We ran PBEsol on a Ti_Ta (q = 0) center in Si4TaTi (F222) (36-atom supercell, referenced to the pure elements) and found that its formation energy is -0.38 eV.
We ran PBE+D3(BJ) on a Vac_S (q = 0) center (site 3 of 7) in ordered WS1.75Te0.25 (P3m1) (36-atom supercell, referenced to the pure elements) and found that its formation energy is 3.57 eV.
When a Vac_Li (q = 0) center (site 2 of 2) in AlInLi2S4 (I-4) (32-atom supercell, referenced to the pure elements) is calculated with MACE-MPA-0+D3(BJ) (machine-learned potential), the formation energy is 3.28 eV.
We ran optB88-vdW on a neutral Al-on-Ni antisite in NiAl5 (Cmmm) (36-atom cell, Al-rich) (remark: doubtful: it includes the strain energy of another functional's geometry) and found that its formation energy is 0.13 eV.
When an As_Nb (q = 0) center (site 5 of 5) in AsNb5P5Ta (Cm) (36-atom supercell, referenced to the pure elements) is calculated with PBE (remark: doubtful: it includes the strain energy of another functional's geometry), the formation energy is 4.50 eV.
We ran MACE-MPA-0 (machine-learned potential) on a Hf_Nb (q = 0) center (site 2 of 2) in Hf3N8Nb4Zr (P-6m2) (32-atom supercell, referenced to the pure elements) and found that its formation energy is -1.48 eV.
We ran LDA on a Vac_Pb (q = 0) center in Au2Pb (I41/amd) (Pb-rich chemical potentials, 24 atoms per supercell, biaxial ε_∥ = -0.8% in (001)) (remark: doubtful: it includes the strain energy of another functional's geometry) and found that its formation energy is 1.09 eV.
When a Vac_Sn (q = 0) center (site 1 of 2) in N4Sn3 (P31c) (28-atom host supercell, N-rich regime) is calculated with PET-OMat-S (machine-learned potential), the formation energy is 8.56 eV.
We ran PBE on a neutral Lu-on-Y antisite (site 3 of 3) in La2Y3LuO9 (Cm) (30-atom cell, from the pure elements) and found that its formation energy is 0.20 eV.
We ran PET-OMat-S (machine-learned potential) on a Li_Sc (q = 0) center in CoLiSc2 (Fm-3m) (32-atom supercell, referenced to the pure elements) and found that its formation energy is 0.96 eV.
When a Mg_Zn (q = 0) center in ordered Mg0.5Zn0.5O (R-3m) (52-atom supercell, referenced to the pure elements) is calculated with LDA (remark: doubtful: it includes the strain energy of another functional's geometry), the formation energy is -2.70 eV.
We ran r²SCAN on a neutral As vacancy in wurtzite AlAs (P63mc) (36-atom cell, Al-rich) (remark: doubtful: it includes the strain energy of another functional's geometry) and found that its formation energy is 3.27 eV.
When a neutral Ga interstitial in Pt2Ga3 (P-3m1) (30-atom cell, Pt-rich) is calculated with PET-OMat-S (machine-learned potential), the formation energy is 2.24 eV.
When an Al_i (q = 0) center in dhcp Al (36-atom supercell, referenced to the pure elements) is calculated with WC (remark: doubtful: it includes the strain energy of another functional's geometry), the formation energy is 3.67 eV.
When a Cd_Ca (q = 0) center in CaCdO2 (P4/mmm) (32-atom supercell, referenced to the pure elements) is calculated with PBEsol, the formation energy is 3.99 eV.
When a neutral N vacancy in TiNbN2 (I41/amd) (32-atom cell, from the pure elements) is calculated with r²SCAN, the formation energy is 2.22 eV.
We ran PBE on a Vac_Si (q = 0) center (next to 2 Hf, 9 Si, 2 Ti and 1 W) in Hf2Si8TiW (C222) (24-atom supercell, referenced to the pure elements) and found that its formation energy is 1.49 eV.
When a neutral H interstitial in HfTi3O8 (Pm) (24-atom cell, from the pure elements) is calculated with PBE (remark: doubtful: it includes the strain energy of another functional's geometry), the formation energy is 1.03 eV.
We ran r²SCAN on a Vac_Al (q = 0) center (next to 3 As and 1 P) in Al3As2P (P3m1) (24-atom supercell, referenced to the pure elements) (remark: doubtful: it includes the strain energy of another functional's geometry) and found that its formation energy is 4.62 eV.
We ran PBE on a Vac_Ga (q = 0) center in Al2GaInN4 (I-4) (40-atom supercell, referenced to the pure elements) (remark: doubtful: it includes the strain energy of another functional's geometry) and found that its formation energy is 7.00 eV.
When a neutral O interstitial in alpha-quartz SiO2 (P3221) (27-atom cell, O-rich) is calculated with PBE+D3 (remark: doubtful: it includes the strain energy of another functional's geometry), the formation energy is 2.34 eV.
When a Vac_Se (q = 0) center (next to 3 Nb) in NbSe4W (P-6m2) (24-atom supercell, referenced to the pure elements) is calculated with PET-OMat-S (machine-learned potential) (remark: doubtful: it includes the strain energy of another functional's geometry), the formation energy is 2.34 eV.
We ran PBE on a neutral C interstitial in Mg3ZnN (R-3m) (40-atom cell, from the pure elements) (remark: doubtful) and found that its formation energy is 1.99 eV.
We ran PBEsol on a neutral Cd-on-As antisite in Pd5CdAs (P4/mmm) (28-atom cell, from the pure elements) and found that its formation energy is 2.58 eV.
When an O_i (q = 0) center in Be3CS (P3m1) (biaxially strained by -1.2% in the (0001) plane (ordered-cell indices), supercell of 35 atoms, chemical potentials of the pure elements) is calculated with rSCAN (remark: doubtful: it includes the strain energy of another functional's geometry), the formation energy is -1.29 eV.
We ran PBEsol on a neutral Be interstitial in CsBe2BO3F2 (R32) (36-atom cell, from the pure elements) and found that its formation energy is 3.30 eV.
We ran LDA on a neutral In vacancy in Na3In (I4/mmm) (32-atom cell, Na-rich) (remark: doubtful: it includes the strain energy of another functional's geometry) and found that its formation energy is 0.36 eV.
We ran r²SCAN on a Vac_Pt (q = 0) center in LiMg2Pt (Fm-3m) (32-atom supercell, referenced to the pure elements) and found that its formation energy is 3.10 eV.
When a Vac_Ag (q = 0) center in AgAu7 (Fm-3m) (32-atom host supercell, Ag-rich regime) is calculated with PET-OMAD-S (machine-learned potential), the formation energy is 0.65 eV.
When a Hf_Si (q = 0) center (site 2 of 2) in HfO8Si2Zr (I-4) (24-atom supercell, referenced to the pure elements) is calculated with PET-OMat-S+D3(BJ) (machine-learned potential), the formation energy is -1.02 eV.
When a neutral Se vacancy (next to 3 Ta) in TaMoS2Se2 (R3m) (24-atom cell, from the pure elements) is calculated with r2SCAN+D3(BJ), the formation energy is 2.40 eV.
When a neutral Ge vacancy in a sheet of GeSSe (48-atom cell, from the pure elements) is calculated with r²SCAN (remark: doubtful: it includes the strain energy of another functional's geometry), the formation energy is 2.28 eV.